Calculated properties

| Crystal | Case | Functional | Remark | XPS chemical shift ΔEb of the O 1s level relative to its mean in the defect-free film [eV] |
|---|---|---|---|---|
| a-InGaZnO4 (low density, 5.24 g/cc) | O atom (of a hydroxyl; neighbours Ga at 1.88 Å (which has 4 O), In at 2.15 Å (5 O); H at 0.993 Å; 0.99 Å from the defect) at an O vacancy holding two H (charge +2; as one H on metal and a hydroxyl; the missing O was bonded to 2 In and 2 Zn; nearest metals Zn at 1.9 Å, Zn at 2.0 Å, In at 2.3 Å, In at 2.7 Å and Ga at 3.5 Å) | LAK ΔSCF on r²SCAN geometries | a learned potential made the glass; without the cell's charged background, about 0.2 eV higher per unit of positive charge | 1.22 |